Within MVS, K<sub>2</sub>Li<sub>2</sub>SnTe<sub>4</sub> (space group Fmm2) is found to have a theoretical smallest valence-to-conduction band gap at the same k-point of 1.968 eV.
Within r2SCAN+rVV10, the (0 1 0) Mg<sub>3</sub>SSe<sub>2</sub> surface (space group Cc) (12.4 Å film) is found to have a theoretical smallest valence-to-conduction band gap at the same k-point of 3.477 eV.
Within r2SCAN+D3(BJ), the (110) surface of SrAgBi (space group F-43m) (5.0 Å film) is found to have a theoretical smallest valence-to-conduction band gap at the same k-point of 0.612 eV.
the (1 0 0) TlAlPo<sub>2</sub> surface (space group I4/mcm) (8.6 Å film) was studied in r²SCAN, where its theoretical smallest valence-to-conduction band gap at the same k-point equals 0.906 eV.
Within r2SCAN+SOC, the (1 0 0) Sc<sub>2</sub>Ga<sub>3</sub>AlN<sub>6</sub> surface (space group C2/m) (9.1 Å film) is found to have a theoretical smallest valence-to-conduction band gap at the same k-point of 1.511 eV.
the (0 0 1) Ca<sub>2</sub>CdO<sub>3</sub> surface (space group Immm) (5.0 Å film) was studied in LDA, where its theoretical smallest valence-to-conduction band gap at the same k-point equals 0.802 eV.
Cd<sub>3</sub>Zn<sub>2</sub>Se<sub>2</sub>Te<sub>3</sub> (space group Imm2) was studied in HSE12s, where its theoretical smallest valence-to-conduction band gap at the same k-point equals 1.540 eV and its direction-averaged hole mass m<sub>h</sub> (harmonic mean) equals 0.279 m_0.
the (0 1 0) InAl<sub>2</sub>N<sub>3</sub> surface (space group Cc) (9.7 Å film) was studied in SG4, where its theoretical smallest valence-to-conduction band gap at the same k-point equals 1.579 eV.
Y2Sc2AlN5 (space group C2/m) was studied in r2SCAN+SOC, where its theoretical smallest valence-to-conduction band gap at the same k-point equals 1.512 eV.
the (1 0 0) Pb<sub>7</sub>S<sub>5</sub>Se<sub>2</sub> surface (space group P-1) (8.2 Å film) was studied in HISS, where its theoretical smallest valence-to-conduction band gap at the same k-point equals 1.937 eV.
the (1 0 0) Mg<sub>3</sub>ZnO<sub>4</sub> surface (space group P4/nmm) (7.5 Å film) was studied in HISS, where its theoretical smallest valence-to-conduction band gap at the same k-point equals 3.205 eV.
Within HSE06, the (0 1 0) Sr<sub>2</sub>ZnNBi surface (space group P2<sub>1</sub>/m) (6.3 Å film) is found to have a theoretical smallest valence-to-conduction band gap at the same k-point of 1.173 eV.